* transition state for N penetration into the Rh(100) surface, 1.7 N atoms/nm², between its most stable site on the surface and that up to 2.15 Å deep: rev-vdW-DF2 N vib. freq. (fixed host, lower of 2 modes ⊥ to path) 640 1/cm, N vib. freq. (fixed host, higher of 2 modes ⊥ to path) 657 1/cm